DFT results

## CrTi2ZrN4 (space group I4/mmm)
AM05 results
D(E) averaged from about 0.4 eV below to about 0.4 eV above E_F: 0.488 states/eV per atom
spin polarisation in the vicinity of the Fermi level: 15.10 %
largest single-site spin moment (m_max): 2.457 Bohr magnetons

## CaZnIn5 (space group P4/mmm), Sn substituting for Zn, 1 in 4
WC results
D(E) averaged from about 0.4 eV below to about 0.4 eV above E_F: 0.385 states/eV per atom

## orthorhombic AuCaSrSi3 (space group Fmmm, orthorhombic)
WC results
D(E) averaged from about 0.4 eV below to about 0.4 eV above E_F: 0.240 states/eV per atom

## trigonal Al6Cu3Ru (space group P3m1, trigonal), In replacing Al (In_Al) (site 1 of 6), 1-in-18 replacement
OFR2 results
D(E) averaged from about 0.4 eV below to about 0.4 eV above E_F: 0.217 states/eV per atom

## cubic AlZrSr2O6 (space group Fm-3m, cubic), Ti replacing Zr (Ti_Zr), 1-in-4 replacement
HSE06 results
remark: doubtful: the cells may be in different spin or electronic states, so their differences needn't come from the stated change
D(E) averaged from about 0.4 eV below to about 0.4 eV above E_F: 0.228 states/eV per atom

## tetragonal Al3La4O10 (space group I4/mmm, tetragonal), C replacing O (C_O) (site 3 of 4), 5% C substitution
LDA results
D(E) averaged from about 0.4 eV below to about 0.4 eV above E_F: 0.037 states/eV per atom

## corundum-type vanadium(III) oxide (space group R-3c, rhombohedral), Pb replacing vanadium (Pb_V), 1-in-16 replacement
r²SCAN+rVV10 results
D(E) averaged from about 0.4 eV below to about 0.4 eV above E_F: 0.417 states/eV per atom
spin polarisation in the vicinity of the Fermi level: 99.37 %
total magnetic moment per cell: 29 Bohr magnetons
largest single-site spin moment (m_max): 1.720 Bohr magnetons

## tetragonal Ga3AuPd4Sr2 (space group P-4m2, tetragonal), neutral Au self-interstitial (Au_i), calculated in a cell of 30 atoms
r²SCAN+SOC results
remark: doubtful: a label or description may not fit the structure that was computed
D(E) averaged from about 0.4 eV below to about 0.4 eV above E_F: 0.411 states/eV per atom

## Pd2Al (space group Pnma), Pt substituting for Pd (site 2 of 2), 1 in 16
vdW-DF3-opt2 results
D(E) averaged from about 0.4 eV below to about 0.4 eV above E_F: 0.357 states/eV per atom

## orthorhombic PdIr2Y3 (space group Cmmm, orthorhombic), neutral antisite Pd on the Ir sublattice (Pd_Ir), calculated in a cell of 24 atoms
optB88-vdW results
D(E) averaged from about 0.4 eV below to about 0.4 eV above E_F: 0.481 states/eV per atom

## tetragonal Ni3RuY4 (space group P4/mmm, tetragonal), neutral vacant Y site (Vac_Y) (next to 4 Ni and 4 Ru), calculated in a cell of 32 atoms
HISS results
D(E) averaged from about 0.4 eV below to about 0.4 eV above E_F: 0.476 states/eV per atom

## trigonal Ni6BSi2 (space group P31m, trigonal), Ge replacing Si (Ge_Si), 1-in-6 replacement
optPBE-vdW results
D(E) averaged from about 0.4 eV below to about 0.4 eV above E_F: 0.518 states/eV per atom

## hexagonal Zn3Cu2Ca (space group P6/mmm, hexagonal), neutral vacant Cu site (Vac_Cu), calculated in a cell of 36 atoms
PBEsol results
D(E) averaged from about 0.4 eV below to about 0.4 eV above E_F: 0.448 states/eV per atom

## SrMoNiP2 (space group I-4m2), neutral Sr vacancy, 25-atom cell
r²SCAN+rVV10+SOC results
D(E) averaged from about 0.4 eV below to about 0.4 eV above E_F: 0.502 states/eV per atom

## tetragonal CoMg4 (space group I4/m, tetragonal), Li replacing Mg (Li_Mg), 1-in-20 replacement
r2SCAN results
D(E) averaged from about 0.4 eV below to about 0.4 eV above E_F: 0.508 states/eV per atom

## YbAl2Ge2 (space group P-3m1)
r2SCAN results
remark: doubtful
D(E) averaged from about 0.4 eV below to about 0.4 eV above E_F: 2.664 states/eV per atom